{"compound": "GaN (wurtzite), Ca content 16.7% and Hf content 16.7% of cation sites", "system": "relaxed lattice parameters and positions (zero stress), one Ga₃₂Ca₈Hf₈N₄₈ SQS, no configurational averaging", "method": "HSE06 on r²SCAN+rVV10 geometries", "remark": "this method missed its lab check", "calculated E_gap (counting any defect levels) [eV]": 2.46}